Computed values

Ta₂W₄CN₅ (space group P3m1, #156), Ti-on-W substitution (Ti_W) (site 1 of 4), doped with 25% titanium
functional: WC
electronic density of states near the Fermi level (within about 0.4 eV): 0.335 states/eV per atom

Cd₂HgC₃N₆ (space group C2/m, #12)
functional: DFT-PBEsol
remark: doubtful: the cell and its end members may not have kept one structure
ΔE_mix vs. R-3m CdCN₂ and R-3m HgCN₂: -0.149 meV atom⁻¹

bismuth gallium oxide BiGaO₃ (space group Pmc2₁, #26), (010) facet, slab thickness = 11.8 Å
functional: DFT-HSE06
nearest-neighbor distance averaged over all atoms: 1.952 Å
slab thickness d between the centres of the outermost atoms: 10.51 Å
shortest interatomic contact: 1.819 Å

InPS₃Se (space group P1, #1)
functional: DFT-HSE06
ΔE_f: -0.43 eV per atom

zirconium nickel germanide Zr₄NiGe (space group I422, #97), (100) facet, slab thickness = 13.0 Å
functional: DFT-PBEsol
electronic density of states near the Fermi level (within about 0.2 eV): 1.221 states/eV per atom

Pd₁₁SiIn₄ (space group Cm, #8), closely spaced dopants
functional: DFT-r2SCAN
minimum Si–Si separation: 3.402 Å

BaZrIr (space group P4/nmm)
functional: r²SCAN+SOC
electronic density of states near the Fermi level (within about 0.2 eV): 0.904 states/eV per atom

cesium chromium telluride CsCrTe₂ (space group R3m, #160), neutral Cs monovacancy (V_Cs), 28 atoms/cell
functional: HSEsol
remark: doubtful: the moment doesn't fit the electron count, so bands are partly filled on this k-mesh
theoretical maximum gap around the Fermi energy: 0.744 eV
theoretical E_LUMO − E_HOMO: 0.000 eV
net spin magnetisation per cell: 20.55 μ_B
largest atomic spin magnetic moment: 3.452 μ_B

CsBi2F7, (100) film, about 7 Å thick (on the ordered crystal's own axes), with Br for the outermost F
functional: DFT-PBEsol
theoretical smallest direct gap: 3.370 eV

Al₈GaB₁₅P₂₄ (space group P3m1, #156)
functional: DFT-HSE06
theoretical maximum gap around the Fermi energy: 0.879 eV
theoretical E_LUMO − E_HOMO: 0.879 eV

BaGe2 (space group Pnma), La substituting for Ba (9-fold site), 1 in 16
functional: DFT-r2SCAN
lattice parameter along the a axis: 9.081 Å
unit-cell parameter b: 6.816 Å
lattice parameter c: 11.65 Å
⟨d⟩ from the doped site to its 9 NNs: 3.374 Å
relative change in volume per atom: -1.868 %

HfPdCu intermetallic (space group I4mm, #107), (110) facet, slab thickness = 14.3 Å
functional: HISS
work function Φ: 4.43 eV